Q: What does transition-state theory on rev-vdW-DF2//r²SCAN+rVV10 give for the reaction Ru(tmm)(CO)3 → Ru(CO)3* + tmm* (Ru(tmm)(CO)3 = tricarbonyl(trimethylenemethane)ruthenium) at a full inhibitor layer of 1,2,4-triazole (bound by triazole → C2H2N3* + ½ H2; 5.4 per nm²) on Cu(111) (clean surface) (1.48 nm² cell, gas at 10 Pa) (remark: not checked against measurements; a lower path may exist; from a constrained structure, not a true saddle; the inhibitors move aside, over an unknown barrier; with estimated vibrations)?
A: The log k (base 10, k in s⁻¹) for the surface reaction from the adsorbed state at 250 °C is -8.0.

Q: What does transition-state theory on ωB97M-V//r²SCAN+rVV10 give for the reaction N-H* + HfCl4 → N-HfCl3* + HCl on aminated m-HfO₂(001) with 3.8 bridging NH₂/nm² and 3.8 bridging OH/nm² (1.06 nm² cell, gas at 10 Pa) (remark: r2SCAN+rVV10 missed its lab check on sticking probabilities; the slab has a lower form; with estimated vibrations)?
A: The log k (base 10, k in s⁻¹) for the surface reaction from the adsorbed state at 250 °C is -0.9.

Task: estimate the transition-state theory on optB88-vdW//r²SCAN+rVV10 result for the reaction O-[C3H9Si]* + AlH3(NMe3) → O-AlH2(NMe3)* + [C3H9Si]H (AlH3(NMe3) = trihydrido(trimethylamine)aluminium) at a full inhibitor layer of (dimethylamino)trimethylsilane (bound by SiMe3(NMe2) + H* → SiC3H9* + C2H7N; 0.7 per nm²) on methylated amorphous SiO2 (a model of SiOCH), with 2.8 Si-CH3 and 1.4 OH per nm² (1.45 nm² cell, gas at 10 Pa) (remark: not checked against measurements; an unconfirmed saddle; one patch of a glass that a learned potential made; the slab may have a lower form; with estimated vibrations).
Answer: log k (base 10, k in s⁻¹) for the surface reaction from the adsorbed state at 250 °C 1.9

Q: What does transition-state theory on rev-vdW-DF2//r²SCAN+rVV10 give for the reaction [C4H9S]* + AlMe2(OiPr) → Me* + [C4H9S]AlMe(OiPr) (AlMe2(OiPr) = isopropoxodimethylaluminium) at a full inhibitor layer of butanethiol (bound by BuSH → C4H9S* + ½ H2; 6.1 per nm²) on W(110) (clean surface) (1.48 nm² cell, gas at 10 Pa) (remark: not checked against measurements; an inhibitor lifts off the surface, over an unknown barrier; from a constrained structure, not a true saddle; with estimated vibrations)?
A: The log k (base 10, k in s⁻¹) for the surface reaction from the adsorbed state at 250 °C is -23.7.

Task: estimate the transition-state theory on rev-vdW-DF2//r²SCAN+rVV10 result for the reaction Mo(CO)6 → Mo(CO)5* + CO* at a full inhibitor layer of butanethiol (bound by BuSH → C4H9S* + ½ H2; 5.6 per nm²), less one molecule per cell, on bare TiN(100) (1.78 nm² cell, gas at 10 Pa) (remark: not checked against measurements; a structure isn't fully relaxed; from a constrained structure, not a true saddle; the reference layer relaxed to a lower form; with estimated vibrations).
Answer: log k (base 10, k in s⁻¹) for the surface reaction from the adsorbed state at 250 °C -16.3